HSE06 ΔSCF gives a Si atom (bonded to 3 O at 1.62 to 1.64 Å and 1 Si at 2.43 Å; 1.8 Å from the defect's centre; 0.6 Å into the Si from the interface) at a Si vacancy (charge +1; spin moment 1 μB; 1.0 Å into the Si from the interface) in a stack of SiO2 on (110)-oriented Si (remark: atoms' shifts narrowly missed their lab check; one small model of the interface; the mean of any spin-split line; atoms move off their sites; the frozen core made Si's shifts 12% too large in test molecules) a Si 2p CLS vs. the average BE inside defect-free Si of 3.16 eV.